Computed values

When HfAuGa2 (P4/mmm) is calculated with r2SCAN meta-GGA, the magnetic moment is 0.00 μ_B/atom. When LiCa3Zn(PO4)3 (Cc, #9) is calculated with r2SCAN meta-GGA, the magnetic moment is 0.00 μ_B/atom. We ran r2SCAN meta-GGA on TlBa6Lu2Ta3O18 (C2/m, #12) and found that its magnetic moment is 0.00 μ_B/atom. We ran DFT (PBEsol) on Cd2BeSiO4 (I-42m, #121) and found that its magnetic moment is 0.00 μ_B/atom. When NaMgSiTeSe2 (C2/m, #12) is calculated with r2SCAN meta-GGA, the magnetic moment is 0.00 μ_B/atom. We ran r2SCAN+rVV10 on NaBa7Bi3Te3 (R3, #146) and found that its magnetic moment is 0.00 μ_B/atom. When Ba2Pt9Si5Sb (C2, #5) is calculated with DFT (PBEsol), the magnetic moment is 0.00 μ_B/atom. When Zn2P2S6 (C2/c, #15) is calculated with r2SCAN+rVV10, the magnetic moment is 0.00 μ_B/atom. When CoAlO2 (R-3m) is calculated with r2SCAN meta-GGA (remark: the magnetic order is undecided), the magnetic moment is 0.50 μ_B/atom. When ordered Mg0.4Cd0.2Zn0.4Te (I-4m2, #119) is calculated with r2SCAN+rVV10, the magnetic moment is 0.00 μ_B/atom. When MgCuGaSn3As6 (P-42m, #111) is calculated with r2SCAN+rVV10, the magnetic moment is 0.00 μ_B/atom. When BeSiB2 (I41/amd) is calculated with r2SCAN meta-GGA, the magnetic moment is 0.00 μ_B/atom. We ran r2SCAN meta-GGA on LaGe2 (Cmcm, #63) and found that its magnetic moment is 0.00 μ_B/atom. We ran r2SCAN meta-GGA on BaScGe (I4/mmm) and found that its magnetic moment is 0.00 μ_B/atom. When Cu6WSiSe8 (F-43m, #216) is calculated with r2SCAN+rVV10, the magnetic moment is 0.00 μ_B/atom. When NbNF2 (P3121) is calculated with DFT (PBEsol), the magnetic moment is 0.00 μ_B/atom.